rev-vdW-DF2 run on reaction Ru(cymene)(tmm)* → Ru(cyclo[C(C(CH3)2)CHCHC(CH3)CHCH])(tmm)* + H* on Ru(0001), cymene: p-cymene, tmm: trimethylenemethane (remark: this method puts whole depositions too far uphill) finished: reaction energy at infinite separation of the adsorbed species = -3.10 eV
r2SCAN+rVV10//rev-vdW-DF2 run on c-[CCH(O)CCHCHCH]* → CCHCHCHCCHO* on Mo(111) (remark: not checked against measurements) finished: reaction energy at infinite separation of the adsorbed species = -0.45 eV
optB88-vdW//r2SCAN+rVV10 run on methylated a-SiO₂ slab modeling SiOCH, bearing 2.8 Si-CH₃ groups and 1.4 OH groups per nm², reaction O-H* + Ru(PhEt)(Et-chd) → O-Ru(PhEt)(Et-chd·H)* (Ru(PhEt)(Et-chd) = (1-ethyl-1,4-cyclohexadiene)(ethylbenzene)ruthenium) at a full inhibitor layer of (dimethylamino)trimethylsilane (bound by SiMe3(NMe2) + H* → SiC3H9* + C2H7N; 0.7 per nm²), simulation cell cross-section 1.45 nm² (remark: not checked against measurements; one patch of a glass that a learned potential made; the slab may have a lower form) finished: reaction energy with the products still adsorbed, referenced to the separated reactants = -0.48 eV